wurtzite AlN, Mg on the Al site complexed with Zr on the Al site, charge +1, spin 1/2, about Cs symmetry, nucleus: Al with 4 N at 1.89 to 1.90 Å, 2.85 Å from the atom with the most spin; HSE (remark: rough, as it's sensitive to the k-mesh; the isotropic part lacks core polarization); isotropic component of the aluminum-27 hyperfine interaction: 9.00 MHz; ²⁷Al anisotropic hyperfine constant b (A∥ = a + 2b): 0.44 MHz